Computed values

ordered K<sub>0.5</sub>Rb<sub>0.5</sub>BrF (space group #107); DFT-PBEsol; Γ-point frequency of the computational cell's topmost phonon branch 304.0 cm-1
ordered In<sub>0.25</sub>Al<sub>0.25</sub>Ga<sub>0.5</sub>P (space group #25); DFT-PBEsol; Γ-point frequency of the computational cell's topmost phonon branch 441.2 cm-1; energy relative to the composition-weighted average of InGa<sub>3</sub>P<sub>4</sub> and InAl<sub>3</sub>P<sub>4</sub> in their Pmm2 forms 3.526 meV atom⁻¹
YHf<sub>2</sub>Ir<sub>2</sub> (space group #69); PET-OMat-S (machine-learned potential); Γ-point frequency of the computational cell's topmost phonon branch 194.4 cm-1
CsCuTe (space group P21/m); DFT-r2SCAN; Γ-point frequency of the computational cell's topmost phonon branch 283.6 cm-1
HfNBr (space group Pmmn); rVV10; Γ-point frequency of the computational cell's topmost phonon branch 759.9 cm-1
Ba<sub>3</sub>As<sub>3</sub>P<sub>3</sub>N<sub>8</sub>O<sub>6</sub> (space group #1); DFT-r2SCAN; Γ-point frequency of the computational cell's topmost phonon branch 1171 cm-1; energy relative to the composition-weighted average of Ba<sub>3</sub>P<sub>6</sub>N<sub>8</sub>O<sub>6</sub> and Ba<sub>3</sub>As<sub>6</sub>N<sub>8</sub>O<sub>6</sub> in their P-3 forms 0.067 meV atom⁻¹
Ag2ZnGeSeS3 (space group Cm); DFT-PBEsol; Γ-point frequency of the computational cell's topmost phonon branch 360.0 cm-1; energy relative to the composition-weighted average of Ag<sub>2</sub>ZnGeS<sub>4</sub> and Ag<sub>2</sub>ZnGeSe<sub>4</sub> in their I-42m forms 1.655 meV atom⁻¹
MnMoCo<sub>2</sub> (space group #123); MACE-MPA-0 (machine-learned potential); Γ-point frequency of the computational cell's topmost phonon branch 219.2 cm-1
SnPb<sub>4</sub>S<sub>2</sub>Se<sub>3</sub> (space group #44); PET-OMat-S (machine-learned potential); Γ-point frequency of the computational cell's topmost phonon branch 189.3 cm-1
ordered CsIn<sub>0.5</sub>Ga<sub>0.5</sub>Se<sub>2</sub> (space group #5); DFT-HSE06; Γ-point frequency of the computational cell's topmost phonon branch 266.7 cm-1; energy relative to the composition-weighted average of CsGaSe<sub>2</sub> and CsInSe<sub>2</sub> in their C2/c forms 4.964 meV atom⁻¹
Mg2CoO3 (space group P-3m1); DFT-r2SCAN; Γ-point frequency of the computational cell's topmost phonon branch 639.0 cm-1; largest atomic spin magnetic moment 2.635 Bohr magnetons
NiAuSn<sub>2</sub> (space group #164); PET-OMat-S (machine-learned potential); Γ-point frequency of the computational cell's topmost phonon branch 223.0 cm-1; energy relative to the composition-weighted average of AuSn and NiSn in their P63/mmc forms -2.748 meV atom⁻¹
cubic perovskite barium zirconate; DFT-PBEsol; Γ-point frequency of the computational cell's topmost phonon branch 800.4 cm-1
SrCaHgF<sub>6</sub> (space group #44); r²SCAN+D3(BJ)-ATM; Γ-point frequency of the computational cell's topmost phonon branch 366.4 cm-1; energy relative to the composition-weighted average of Ca<sub>2</sub>HgF<sub>6</sub> and Sr<sub>2</sub>HgF<sub>6</sub> in their Immm forms 5.567 meV atom⁻¹
Tl<sub>2</sub>PtBr<sub>4</sub>Cl<sub>2</sub> (space group #139); DFT-r2SCAN; Γ-point frequency of the computational cell's topmost phonon branch 323.6 cm-1
ZrSn3Se8 (space group R-3m); r²SCAN+D3(BJ); Γ-point frequency of the computational cell's topmost phonon branch 252.8 cm-1; energy relative to the composition-weighted average of SnSe<sub>2</sub> and ZrSe<sub>2</sub> in their R-3m forms 49.66 meV atom⁻¹
La<sub>3</sub>MnN (space group #123); DFT-HSE06 (remark: doubtful); Γ-point frequency of the computational cell's topmost phonon branch 334.5 cm-1
Zr4Nb4Al3Ga (space group Amm2); PET-MAD-S 1.6 (machine-learned potential); Γ-point frequency of the computational cell's topmost phonon branch 316.0 cm-1
CrWSi<sub>4</sub> (space group #22); DFT-HSE06; Γ-point frequency of the computational cell's topmost phonon branch 488.7 cm-1
BaSrBiTaO<sub>6</sub> (space group #146); r²SCAN+D3(BJ)-ATM; Γ-point frequency of the computational cell's topmost phonon branch 774.6 cm-1; energy relative to the composition-weighted average of Ba<sub>2</sub>BiTaO<sub>6</sub> and Sr<sub>2</sub>BiTaO<sub>6</sub> in their R-3 forms 5.197 meV atom⁻¹
VCu<sub>3</sub> (space group #139); MACE-MPA-0 (machine-learned potential); Γ-point frequency of the computational cell's topmost phonon branch 235.1 cm-1
W4Se5STe2 (space group Cm); r²SCAN+rVV10; Γ-point frequency of the computational cell's topmost phonon branch 388.2 cm-1; energy relative to the composition-weighted average of W<sub>2</sub>S<sub>3</sub>Te and W<sub>2</sub>Se<sub>3</sub>Te in their Imm2 forms 4.956 meV atom⁻¹
NiAlIn (space group #216); BLYP; Γ-point frequency of the computational cell's topmost phonon branch 223.8 cm-1; energy relative to the composition-weighted average of NiIn<sub>2</sub> and NiAl<sub>2</sub> in their Fm-3m forms 78.01 meV atom⁻¹
ZrZnIn<sub>2</sub> (space group #123); PET-OMat-S (machine-learned potential); Γ-point frequency of the computational cell's topmost phonon branch 212.0 cm-1
ordered Mg<sub>0.75</sub>Zn<sub>0.25</sub>S<sub>0.5</sub>Se<sub>0.5</sub> (space group #5); DFT-r2SCAN; Γ-point frequency of the computational cell's topmost phonon branch 341.8 cm-1; energy relative to the composition-weighted average of Mg<sub>2</sub>SSe and Zn<sub>2</sub>SSe in their I-42d forms 9.353 meV atom⁻¹
w-boron arsenide; DFT-r2SCAN; Γ-point frequency of the computational cell's topmost phonon branch 710.6 cm-1
V2W (space group C2/m); MACE-MPA-0 (machine-learned potential); Γ-point frequency of the computational cell's topmost phonon branch 280.2 cm-1
NaLi<sub>2</sub>AgHfS<sub>4</sub> (space group #111); DFT-r2SCAN; Γ-point frequency of the computational cell's topmost phonon branch 436.6 cm-1; energy relative to the composition-weighted average of NaAg<sub>3</sub>HfS<sub>4</sub> and NaLi<sub>3</sub>HfS<sub>4</sub> in their P-43m forms -6.589 meV atom⁻¹
ordered Rb<sub>0.5</sub>Na<sub>0.5</sub>AuSe<sub>0.5</sub>S<sub>0.5</sub> (space group #38); DFT-PBEsol; Γ-point frequency of the computational cell's topmost phonon branch 341.5 cm-1
Ag<sub>3</sub>C<sub>3</sub>N<sub>3</sub>Te<sub>2</sub>S (space group #8); DFT-HSE06; Γ-point frequency of the computational cell's topmost phonon branch 2268 cm-1; energy relative to the composition-weighted average of AgCNS and AgCNTe in their R3m forms 3.490 meV atom⁻¹
Bi<sub>7</sub>Sb (space group #160); DFT-PBEsol; Γ-point frequency of the computational cell's topmost phonon branch 115.4 cm-1; mixing energy relative to Bi and Sb in the R-3m structure 2.340 meV atom⁻¹
NaLiH<sub>6</sub>PtO<sub>6</sub> (space group #143); r²SCAN+D3(BJ); Γ-point frequency of the computational cell's topmost phonon branch 3578 cm-1; energy relative to the composition-weighted average of Li<sub>2</sub>H<sub>6</sub>PtO<sub>6</sub> and Na<sub>2</sub>H<sub>6</sub>PtO<sub>6</sub> in their P-3 forms 11.47 meV atom⁻¹